Simulation summary

Compound	Symmetry	Theory	Result
triclinic C26H24N6O8	P-1, triclinic	r²SCAN+rVV10	hole mass (at 10° from the normal to the ac plane) 31 m_e
trigonal ordered ZrAs0.75P0.25	P-3m1, trigonal	r²SCAN	volume 20 Å³/atom
tetragonal ordered SrIn2.5Ga1.5	P-4m2, tetragonal	r²SCAN	field gradient Vzz (Sr) 1.52 ×10²¹ V/m²; field gradient's asymmetry (Sr) 0.00; quadrupole coupling size (Sr) 11.2 MHz; highest NQR line (Sr) 1.87 MHz
monoclinic C11H16O2S5	P2_1, monoclinic	r²SCAN+rVV10	mean Bader charge (C) 0.06 e; mean Bader charge (H) 0.06 e; mean Bader charge (O) -1.14 e; mean Bader charge (S) 0.14 e